Simulation summary

Within DFT-PBE, Mg2Zn2Se3Te in P3m1 is found to have a density of 4.203 g/cm³, a mean distance to the nearest neighbour of 2.563 Å, a lattice constant a of 4.219 Å, a lattice constant c of 13.94 Å and a mean distance from the Zn site to its 4 nearest neighbours of 2.558 Å.
Within DFT (r2SCAN), trigonal Se is found to have a density of 4.514 g/cm³, a mean distance to the nearest neighbour of 2.375 Å, a lattice constant c of 4.992 Å and a mean distance from the Se site to its 2 nearest neighbours of 2.375 Å. As measured, it has a density of 4.79 g/cm³ (α, blue, hexagonal, 293 K) and a = 4.36, c = 4.95 Å (gray, 298 K).
Nb2Se8I in I422 was studied in DFT-PBE, where its density equals 5.033 g/cm³, its mean distance to the nearest neighbour equals 2.537 Å, its lattice constant a equals 9.796 Å, its lattice constant c equals 12.99 Å and its mean distance from the Nb site to its 8 nearest neighbours equals 2.676 Å. When it is measured, a = 9.515, c = 12.8 Å ((TaSe4)2I type, single crystal, X-ray diffraction).
CdZnSnO4 in Imma was studied in DFT-PBEsol, where its density equals 6.704 g/cm³, its mean distance to the nearest neighbour equals 2.051 Å, its lattice constant a equals 6.158 Å, its lattice constant b equals 6.402 Å, its lattice constant c equals 9.061 Å and its mean distance from the Sn site to its 6 nearest neighbours equals 2.110 Å.
Within DFT-PBEsol, CoRu3Ge2Si2 in Pm is found to have a density of 8.664 g/cm³, a mean distance to the nearest neighbour of 2.408 Å, a lattice constant a of 5.781 Å, a lattice constant b of 2.972 Å, a lattice constant c of 6.288 Å and a β of the conventional cell of 90.31 °.
Within DFT (r2SCAN), PbHf2SiO8 in Pm is found to have a density of 8.589 g/cm³, a mean distance to the nearest neighbour of 1.956 Å, a lattice constant a of 4.682 Å, a lattice constant b of 3.145 Å, a lattice constant c of 9.457 Å and a β of the conventional cell of 91.24 °.
In5AlP2As4 in Cm was studied in DFT-PBE, where its density equals 4.859 g/cm³, its mean distance to the nearest neighbour equals 2.571 Å, its lattice constant a equals 22.17 Å, its lattice constant b equals 4.258 Å, its lattice constant c equals 7.392 Å and its β of the conventional cell equals 109.4 °.
Within DFT-PBEsol, InAgAu2Sn2 in Immm is found to have a density of 11.19 g/cm³, a mean distance to the nearest neighbour of 2.848 Å, a lattice constant a of 4.025 Å, a lattice constant b of 4.093 Å, a lattice constant c of 15.39 Å and a mean distance from the Ag site to its 8 nearest neighbours of 2.896 Å.
Zn2YNbO6 in Cc was studied in DFT (r2SCAN), where its density equals 5.221 g/cm³, its mean distance to the nearest neighbour equals 1.958 Å, its lattice constant a equals 11.58 Å, its lattice constant b equals 7.887 Å, its lattice constant c equals 6.130 Å and its β of the conventional cell equals 111.8 °.
Y2ScGaN4 in R3m was studied in DFT-PBEsol, where its density equals 5.901 g/cm³, its mean distance to the nearest neighbour equals 2.285 Å, its lattice constant a equals 3.288 Å, its lattice constant c equals 31.43 Å and its mean distance from the Ga site to its 6 nearest neighbours equals 2.223 Å.
Within DFT (LDA), Y2GaAl3N6 in P3m1 is found to have a density of 5.568 g/cm³, a mean distance to the nearest neighbour of 2.135 Å, a lattice constant a of 3.084 Å, a lattice constant c of 14.93 Å and a mean distance from the Y site to its 6 nearest neighbours of 2.302 Å.
Ag3Cu2AuSn2 in R3m was studied in DFT-PBEsol, where its density equals 10.81 g/cm³, its mean distance to the nearest neighbour equals 2.787 Å, its lattice constant a equals 4.585 Å, its lattice constant c equals 22.41 Å and its mean distance from the Au site to its 8 nearest neighbours equals 2.796 Å.
Within DFT (LDA), PdNiSi in F-43m is found to have a density of 7.791 g/cm³, a mean distance to the nearest neighbour of 2.374 Å, a lattice constant a of 5.482 Å and a mean distance from the Pd site to its 4 nearest neighbours of 2.374 Å.
Within DFT-PBEsol, Sr2TiSnO6 in Fm-3m is found to have a density of 5.764 g/cm³, a mean distance to the nearest neighbour of 2.126 Å, a lattice constant a of 7.961 Å and a mean distance from the Sr site to its 12 nearest neighbours of 2.815 Å.
SnSi2O6 in C222 was studied in DFT-PBEsol, where its density equals 3.073 g/cm³, its mean distance to the nearest neighbour equals 1.654 Å, its lattice constant a equals 5.217 Å, its lattice constant b equals 9.551 Å, its lattice constant c equals 5.875 Å and its mean distance from the Sn site to its 4 nearest neighbours equals 1.928 Å.
Within DFT (r2SCAN), Hf3Au4 in R-3 is found to have a density of 16.42 g/cm³, a mean distance to the nearest neighbour of 2.778 Å, a lattice constant a of 12.75 Å, a lattice constant c of 5.706 Å and a mean distance from the Hf site to its 10 nearest neighbours of 2.960 Å.
Within DFT-PBEsol, HfSn2GeO8 in Pm is found to have a density of 6.537 g/cm³, a mean distance to the nearest neighbour of 1.984 Å, a lattice constant a of 3.913 Å, a lattice constant b of 3.914 Å, a lattice constant c of 10.23 Å and a β of the conventional cell of 90.11 °.
ZnSnO2 in P4/nmm was studied in rev-vdW-DF2, where its density equals 5.250 g/cm³, its mean distance to the nearest neighbour equals 2.141 Å, its lattice constant a equals 3.942 Å and its mean distance from the Zn site to its 4 nearest neighbours equals 2.012 Å.
ZrSi3Ge4 in P3m1 was studied in DFT-PBEsol, where its density equals 4.238 g/cm³, its mean distance to the nearest neighbour equals 2.427 Å, its lattice constant a equals 3.935 Å, its lattice constant c equals 27.23 Å and its mean distance from the Zr site to its 4 nearest neighbours equals 2.632 Å.
Within DFT-PBE, calcite-type ScBO3 in R-3c is found to have a density of 3.347 g/cm³, a mean distance to the nearest neighbour of 1.540 Å, a lattice constant a of 4.801 Å, a lattice constant c of 15.47 Å and a mean distance from the Sc site to its 6 nearest neighbours of 2.147 Å. In experiments on it, the density is 3.45 g/cm³ (calcite type) and a = 4.75, c = 15.27 Å (calcite type).
Within DFT-PBEsol, elpasolite Cs2AgSbCl6 (+1.5% biaxial strain parallel to (001)) is found to have a density of 3.919 g/cm³, a mean distance to the nearest neighbour of 2.847 Å, a shortest distance from Cl to its first shell of neighbours of 2.582 Å, a longest distance from Cl to its first shell of neighbours of 2.710 Å and a strain normal to the (001) plane of -1.238 %.
Within DFT-PBEsol, HfZrS2Se2 in C2 is found to have a density of 4.521 g/cm³, a mean distance to the nearest neighbour of 2.424 Å, a lattice constant a of 8.213 Å, a lattice constant b of 10.70 Å, a lattice constant c of 5.791 Å and a β of the conventional cell of 134.8 °.
Pb3VMnO8 in R3m was studied in DFT-PBEsol, where its density equals 7.748 g/cm³, its mean distance to the nearest neighbour equals 1.871 Å, its lattice constant a equals 5.623 Å, its lattice constant c equals 20.09 Å and its mean distance from the Pb site to its first shell of neighbours equals 2.716 Å.
Within DFT-PBEsol, GeSiN2O in Cc (Cc-type order, 43% pairs of dissimilar atoms) is found to have a density of 3.723 g/cm³, a mean distance to the nearest neighbour of 1.709 Å, a lattice constant a of 11.47 Å, a lattice constant b of 9.167 Å, a lattice constant c of 5.636 Å and a β of the conventional cell of 119.4 °.